HSE12s predicts that Ti4Co7Ge6 [Im-3m] has a density of states within about 0.4 eV of the Fermi level of 0.739 states/eV per atom.
r2SCAN predicts that Ag₂MnSiS₄ [No. 121] has a bulk modulus of 65 GPa.
r2SCAN predicts that a neutral arsenic-on-sulfur antisite (AsS) (site 4 of 4) in seligmannite CuPbAsS₃ (cell size N_atoms = 24) has a net spin moment of the cell of 0.927 μB and a largest spin moment on one atom of 0.209 μB.
PBEsol gives Hf₂IrPd [No. 63] a lowest optical phonon at the zone centre (negative if imaginary) of 53.05 cm⁻¹.
PBEsol gives TaPt (001) [No. 51] (19.9 Å thick layer) a surface energy of 2.64 J/m².
HSE12s gives KLiCrO₄ (100) [No. 82] (11.0 Å thick layer) a calculated band gap of 4.38 eV.
PBEsol predicts that BaCaCdPAs [No. 36] has a formation energy of -0.98 eV per atom.
r2SCAN predicts that the (110) surface of Ti5CN4 [I4/mmm] (8.4 Å film) has a surface energy of 1.53 J/m².